Task: estimate the PET-OMAD-S (machine-learned potential) result for Al2NP in P-4m2 (+0.8% biaxial strain in the (110) plane).
Answer: E(ε) − E(0) 1.116 meV atom⁻¹ and ⟨σ∥⟩ (tension positive) 1.519 GPa

Q: What does GGA-PBEsol give for indium phosphate in Pnma (+1.2% uniaxial strain along [010])?
A: The E(ε) − E(0) is 0.591 meV atom⁻¹ and the applied uniaxial stress (σ > 0 for tension) is 1.554 GPa.

Q: What does GGA-PBE give for FePtAs in P-62m (-3.6% biaxial strain in the (0001) plane) (remark: doubtful)?
A: The E(ε) − E(0) is 14.09 meV atom⁻¹.

Q: What does r2SCAN meta-GGA give for ZrTiSn2 in Pmn21 (-2.25% biaxial strain in the (010) plane)?
A: The E(ε) − E(0) is 8.231 meV atom⁻¹ and the ⟨σ∥⟩ (tension positive) is -2.669 GPa.